## amorphous carbon-doped silicon oxide (SiCOH) with a methyl/Si molar ratio of two thirds (represented by Si27C18O45H54), reaction Si-O + NH3 → Si-NH2 + H-O of one molecule with one Si-O bond, transition state for one 1.63 Å Si–O bond chosen for a low TS energy, attacked Si bonded to 4 O, leaving O bonded to 2 Si with a bond angle of 126°
r²SCAN+rVV10 results
remark: the glass is a bond-switching model
ν_imag (rest of the glass frozen): 206 cm^-1
Si(attacked)–O(leaving) distance: 2.39 angstrom
Si(attacked)–N(molecule) distance: 1.83 angstrom
distance of the transferred hydrogen atom from the molecule's nitrogen atom: 1.10 angstrom
distance d(O–H) between the leaving and transferred atoms: 1.50 angstrom

## amorphous Si2N2O, reaction Si-N + H2O → Si-OH + H-N of one molecule with one Si-N bond, at one 1.87 Å bond picked for a low product, with the attacked Si bonded to 1 O and 3 N, and the leaving N to 3 Si at angles of 89° and 153° to the bond, at the transition state
r²SCAN+rVV10 results
remark: a learned potential made the glass; the highest of 2 saddles; a higher saddle may lie on the way
ν_imag (rest of the glass frozen): 587 cm^-1
Si(attacked)–N(leaving) distance: 2.66 angstrom
Si(attacked)–O(molecule) distance: 1.82 angstrom
distance of the transferred hydrogen atom from the molecule's oxygen atom: 1.11 angstrom
distance d(N–H) between the leaving and transferred atoms: 1.63 angstrom

## hydrogenated amorphous silicon carbonitride (SiCN:H) with 39% H (modelled as Si36N22C28H54), reaction Si-CH3 + NH3 → Si-NH2 + CH4 of one molecule with one Si-CH3 bond, at one 1.86 Å bond picked for a low transition state, with the attacked Si bonded to 2 N and 2 C, and the leaving C to 3 H and 1 Si at angles of 110°, 111° and 112° to the bond, at the transition state
r²SCAN+rVV10 results
remark: the glass is a bond-switching model
ν_imag (rest of the glass frozen): 1249 cm^-1
Si(attacked)–C(leaving) distance: 2.32 angstrom
Si(attacked)–N(molecule) distance: 1.87 angstrom
distance of the transferred hydrogen atom from the molecule's nitrogen atom: 1.21 angstrom
distance d(C–H) between the leaving and transferred atoms: 1.50 angstrom